DFT results

Compound	Space group	expt.	Method	Remark	Result
triclinic C12H12CuN10O6	No. 2	-	r²SCAN+rVV10	-	G-modulus 7.0 GPa; tensile modulus 18.5 GPa; Poisson ratio 0.31; calculated density 1.89 g/cm³; modulus of hydrostatic compression 16.5 GPa; universal anisotropy 1.4
Al2O3	Cmc21	Al2O3 (α (sapphire), R-3c): band gap 8.8 eV	HSE06	-	computed band gap 6.06 eV
TaNb2Sb	P42/mmc	-	r2SCAN	-	total DOS at the Fermi energy calculated with SOC 0.31 per eV per atom
tetragonal CoRuAl2	No. 123	-	r2SCAN	-	modulus of hydrostatic compression 180 GPa
La5Pt2Ge5	C2/m	-	r2SCAN	metallic, and in good metals electrons carry most of the heat	ratio of bulk modulus to shear modulus 2.48; compressional wave velocity 3.75 km s⁻¹; transverse sound velocity 1.92 km s⁻¹; average sound velocity 2.15 km s⁻¹; Debye temperature 218 K; minimal lattice thermal conductivity (k_min) 0.49 W/mK
orthorhombic BaNiPaS3	No. 63	-	r2SCAN	-	electron effective mass along the a axis 0.91 m0; m_e* along c 2.2 m0; electron effective mass m_e* along the b direction 2.6 m0
tetragonal La2Ir3PdAl4	No. 115	-	r2SCAN	-	unscreened Drude ħω_p 3.84 eV; minimum unscreened ħω_p over polarizations 3.09 eV; lowest plasmon energy 14.58 eV; α_s (opaque sample) 41 %; visible light transmission (VLT) through a 10 nm film 25 %; spectral extent of optical hyperbolicity 0.00 eV
orthorhombic Cs2NiCrS4	No. 70	-	r²SCAN+rVV10	-	mean Bader basin volume V_Bader of Cs 36.4 Å3; mean Bader basin volume V_Bader of Ni 12.6 Å3; mean Bader basin volume V_Bader of Cr 9.9 Å3; mean Bader basin volume V_Bader of S 30.7 Å3
tetragonal LiCr2PaO8	No. 119	-	r2SCAN	-	volume per atom 12.7 A^3/atom
trigonal AcNiRuO6	No. 149	-	r²SCAN+U	-	C11 242 GPa; C12 125 GPa; C13 106 GPa; C33 198 GPa; C44 55.5 GPa; C15 25.9 GPa
cubic Cs2YCuBr6	No. 225	-	r²SCAN+rVV10	-	E(VB) − E(VB−1) 0.00 eV
orthorhombic La3Mg2Au3Sn	No. 38	-	r2SCAN	-	La 5d orbital occupancy per atom 2.3; lanthanum 5d band centre (filled states only, Fermi level at zero) -2.20 eV; La 4f orbital occupancy per atom 0.2; lanthanum 4f band centre (filled states only, Fermi level at zero) -1.78 eV; Au 5d orbital occupancy per atom 9.6; gold 5d band centre (filled states only, Fermi level at zero) -5.03 eV
monoclinic C12H6O4S2	No. 14	-	r²SCAN+rVV10	-	S 3p orbital occupancy per atom 3.7; band center ε_3p − E_VBM of occupied S states -4.13 eV
tetragonal BaCa5Mg4	No. 123	-	r2SCAN	-	Bader partial charge averaged over Ba sites 0.49 e; Bader partial charge averaged over Ca sites 0.98 e; Bader partial charge averaged over Mg sites -1.35 e
rhombohedral Fe6Rh3N	No. 166	-	r2SCAN	-	minimum iron–nitrogen bond distance d_min 1.93 Å; minimum iron–rhodium bond distance d_min 2.62 Å
monoclinic Sc2Ti4Zn3N3	No. 15	-	r2SCAN	-	minimum titanium–nitrogen bond distance d_min 2.04 Å; minimum scandium–nitrogen bond distance d_min 2.25 Å; shortest Zn–Zn distance 2.65 Å